First-principles data

crystal, symmetry, system, experiment, functional, remark, result
F-terminated Si-face 3C-SiC(111) under −0.5% strain, -, -, -, GGA-PBEsol, counted from the hydrogen-terminated face, surface stress change Δτ -0.0654 N/m
cesium sodium oxide (CsNaO), P4/nmm, -, -, r²SCAN, -, formation energy -1.22 eV/atom
CdGa4Te8, P-42m, (001) surface, -, r²SCAN, -, surface formation energy 0.04 J m⁻²
Ba4BeZnP4, I222, -, -, r2SCAN+rVV10, -, magnetic moment per atom 0.00 μB per atom
"MgTe grown in a hydrogen ambient (10^0 bar, 300 °C, anion share 0.31) with Na at a doping level of 10^19.4 cm⁻³", -, -, -, VASP (PBEsol with hybrid band edges), -, log10 of the compensating charge concentration in cm⁻³ 17.38; supersaturation Δμ 0.150 eV
lithium lead zinc oxide (Li₂PbZnO₄), P2/m, -, -, r2SCAN+rVV10, -, density 6.98 g/cm³; energy above the convex hull of competing phases 40 meV atom⁻¹; E_coh per atom 4.03 eV/atom
Np-Bi compound NpBi₂, Cmce, -, -, r²SCAN, -, magnetic moment per atom 0.00 μB per atom
ThNBr (thorium nitride bromide), P4/nmm, (001) facet, -, "HSE06, with the vacuum from r2SCAN+rVV10", -, "ionization energy (HSE06) 6.49 eV; E_vac − E_CBM (HSE06, most stable face) 2.97 eV"
thallium samarium indium selenide (Tl₈Sm₇InSe₁₆), R-3m, -, -, r2SCAN+rVV10, -, volume per atom 29.4 A^3/atom
"WS₂ grown in a hydrogen ambient (10^0 bar, 1100 °C, anion share 0.75) with Ta at a doping level of 10^20.62 cm⁻³", -, -, -, VASP (PBEsol), "hydrogen from H2 or its compound with the anion, whichever gives it the lower chemical potential", log10 of the p-type carrier density in 1/cm³ 20.62; supersaturation Δμ -0.289 eV
Ag₂Au₃SeS₄, C2/m, -, -, HSE, -, calculated electronic band gap 0.85 eV
Tl₅OBr₃, I4/mcm, -, -, r2SCAN+rVV10, -, magnetic moment per atom 0.00 μB per atom
"350 °C-annealed AlSb with a GaSb content of 4% and zinc doping of 10^18.5 cm⁻³ (growth conditions: 450 °C, anion share 0.5, 10^−3 bar hydrogen)", -, -, -, VASP (PBEsol), an upper limit, log10 of the compensating charge concentration in cm⁻³ 12
Nd₂O₂Te (neodymium oxytelluride), I4/mmm, -, -, r²SCAN, -, formation energy -3.19 eV/atom
barium cerium nitride (BaCeN₂), P4/nmm, -, -, BEEF-vdW, -, "calculated smallest direct band-gap energy Eg,dir 1.04 eV"
thallium lead selenide (TlPb₂Se₆), I4/mcm, -, -, r2SCAN+rVV10, -, calculated electronic band gap 0.00 eV
Ni-Cu-Zn compound NiCuZn, Cmmm, "(311) facet, sites: 1", -, "RPA, on RPBE's structures", -, hydrogen adsorption energy in the random phase approximation -0.55 eV
cesium palladium hydride (Cs₃PdH₅), P4/mbm, -, -, r²SCAN, -, formation energy -0.33 eV/atom
tantalum tungsten boride (TaWB₆), R3m, (11-23) facet, -, r²SCAN, -, surface formation energy 2.94 J m⁻²
La-Hf-Ir compound LaHfIr₂, Cmcm, -, -, r2SCAN+rVV10, -, volume per atom 20.5 A^3/atom
B1 strontia, -, -, "formation enthalpy -592 kJ/mol (NaCl type, 298 K)", LDA, -, formation energy -3.08 eV/atom
lanthanum zirconium arsenide (LaZrAs), I4/mmm, -, -, r2SCAN+rVV10, the magnetic order is undecided, largest local moment 0.22 μB; saturation magnetization 0.00 T; absolute value of the spin polarization at EF 0.0 %; ferromagnetic stabilization energy relative to the lowest competing magnetic order -4 meV per magnetic atom
lithium barium silver phosphide (Li₃Ba₄AgP₂), R3m, -, -, r²SCAN, -, formation energy -0.68 eV/atom
rubidium lead fluoride (RbPb₂F₅), I4/mcm, -, -, HSE, -, "calculated smallest direct band-gap energy Eg,dir 5.27 eV"